{"formula": "monoclinic In2Se6Zn3", "sg": "Cm", "xc": "a learned potential, on slabs that it relaxed and DFT didn't", "area-weighted surface energy of the Wulff shape (MLIP-relaxed slabs, no DFT relaxation) [J/m²]": 0.63, "relative area of the predominant {hkl} family on the equilibrium crystal shape (ECS), from MLIP-optimized slabs without DFT reoptimization [%]": 34, "flatness of the Wulff construction from slabs optimized with a machine-learned interatomic potential and not with DFT": 1.06, "elongation of the equilibrium crystal shape from slabs relaxed with a machine-learned potential rather than DFT": 1.1, "sphericity Ψ of the Wulff construction from slabs optimized with a machine-learned interatomic potential and not with DFT": 0.91}
{"formula": "orthorhombic potassium thiocyanate", "xc": "HSE06", "E_f [eV per atom]": -0.4, "measured": "formation enthalpy -200.2 kJ/mol (298 K)"}
{"formula": "orthorhombic ordered Mg0.75Cd0.25S", "sg": "Pmn2_1", "case": "(1 2 0) face", "xc": "r2SCAN", "surface energy σ [J/m²]": 0.6}
{"formula": "chalcopyrite MgSnAs2", "sg": "I-42d", "xc": "HSEsol", "E_f [eV per atom]": -0.4}
{"formula": "orthorhombic CoThY2", "sg": "Pnma", "case": "(0 3 1) face, slab: large", "xc": "RPBE", "RPBE ΔE_ads(*C) [eV]": 0.73, "RPBE ΔE_ads(*O) [eV]": -3.35, "ΔE_C* − ΔE_O* (RPBE) [eV]": 4.082}
{"formula": "monoclinic Fe3Pt7", "sg": "C2/m", "case": "(1 1 -1) face", "xc": "r2SCAN", "surface energy σ [J/m²]": 1.7}
{"formula": "tetragonal NiPt8", "sg": "I4/mmm", "case": "boron interstitial (B_i)", "xc": "r2SCAN", "binding energy of a single interstitial B atom [eV]": 0.27, "volume occupied by a single inserted B atom [Å³]": 9.7, "net cell magnetic moment change ΔM for one added B atom [Bohr magnetons]": -0.14}
{"formula": "ThGeO4", "sg": "I41/amd", "case": "(100) surface", "xc": "r2SCAN", "VBM depth below vacuum [eV]": 7.3}